{"formula": "CaCoPoO₅", "sg": "C2/c, monoclinic", "xc": "r2SCAN+U", "Néel temperature [K]": 42, "T_MFA [K]": 55, "paramagnetic Curie–Weiss temperature [K]": -29, "total magnon bandwidth W_mag [meV]": 12, "maximum magnon velocity [km/s]": 4.7, "magnon velocity (minimum) [km/s]": 2.9}